DFT results

1. wurtzite BeO with Zn on 4.17% of the cation sites, stress-free, one quasi-random Be46Zn2O48 cell: r2SCAN+rVV10 effective coordination of Be atoms 4.0, mean bond distance of Be to its bonded neighbours 1.648 Å, effective coordination of Zn atoms 4.0, mean bond distance of Zn to its bonded neighbours 1.884 Å, effective coordination of O atoms 3.9, mean bond distance of O to its bonded neighbours 1.651 Å
2. tetragonal (P42/nmc) ZrO2 with Be on 3.12% of the cation sites and compensating vacancies on 1.56% of the O sites, stress-free, one quasi-random Zr31BeO63 cell: r2SCAN+rVV10 effective coordination of Be atoms 3.9, mean bond distance of Be to its bonded neighbours 1.681 Å, effective coordination of Zr atoms 6.6, mean bond distance of Zr to its bonded neighbours 2.148 Å, effective coordination of O atoms 3.2, mean bond distance of O to its bonded neighbours 2.123 Å
3. a (111) superlattice of rock-salt MgO and BeO, 2 and 1 cation planes in turn, stress-free, space group Pc: r2SCAN+rVV10 (remark: not checked against measurements; the rock-salt cell is probably only metastable; the rock-salt cell is far from its ideal form; functionals give different space groups) Be-site ECoN 2.9, maximum beryllium offset with respect to its site in the ideal structure 1.07 Å, maximum oxygen offset with respect to its site in the ideal structure 0.36 Å
4. beryllium-doped HfO2, antipolar orthorhombic phase (Pbca), 6.25% of cation sites doped, 3.12% of oxygen sites vacant as compensation, zero stress, one Hf30Be2O62 special quasirandom structure (SQS): r2SCAN+rVV10 effective coordination of Be atoms 3.0, mean bond distance of Be to its bonded neighbours 1.571 Å, effective coordination of Hf atoms 6.6, mean bond distance of Hf to its bonded neighbours 2.124 Å, effective coordination of O atoms 3.1, mean bond distance of O to its bonded neighbours 2.070 Å
5. HfO2 with the monoclinic P21/c structure, Be acceptors on 3.12% of the cation sublattice, O-site vacancies (1.56%) providing charge compensation, lattice-matched to the polar phase's (111) plane under +2% biaxial strain, own minimum-energy orientation, cation disorder from a single Hf31BeO63 SQS: r2SCAN+rVV10 effective coordination of Be atoms 3.0, mean bond distance of Be to its bonded neighbours 1.560 Å, effective coordination of Hf atoms 6.6, mean bond distance of Hf to its bonded neighbours 2.123 Å, effective coordination of O atoms 3.2, mean bond distance of O to its bonded neighbours 2.093 Å
6. polar orthorhombic (Pca21) Hf0.5Zr0.5O2 with Be on 3.12% of the cation sites and compensating vacancies on 1.56% of the O sites, (001) film at 0% biaxial strain, one quasi-random Zr16Hf15BeO63 cell: r2SCAN+rVV10 effective coordination of Be atoms 3.0, mean bond distance of Be to its bonded neighbours 1.563 Å, effective coordination of Hf atoms 6.7, mean bond distance of Hf to its bonded neighbours 2.127 Å, effective coordination of Zr atoms 6.6, mean bond distance of Zr to its bonded neighbours 2.142 Å
7. (Be, F) co-doped rutile TiO2 with 1 Be replacing Ti and 2 F replacing O in 16 formula units, space group P1, fully optimized lattice, most stable atomic arrangement found: r2SCAN+rVV10 (remark: not checked against measurements; the rutile cell is partly reconstructed; the rutile cell can't hold a distortion that may lower it) Be-site ECoN 3.7, maximum beryllium offset with respect to its site in the ideal structure 1.50 Å, maximum oxygen offset with respect to its site in the ideal structure 0.27 Å, maximum fluorine offset with respect to its site in the ideal structure 0.19 Å
8. rock-salt MgO with 1 Be for Mg in 16 formula units, (001) film at 0% biaxial strain, space group R3m: r2SCAN+rVV10 (remark: not checked against measurements) Be-site ECoN 3, maximum beryllium offset with respect to its site in the ideal structure 0.58 Å, maximum oxygen offset with respect to its site in the ideal structure 0.15 Å